Computed values

[rev-vdW-DF2] TlNa4I5 in Immm: V/N = 35.4 Å^3/atom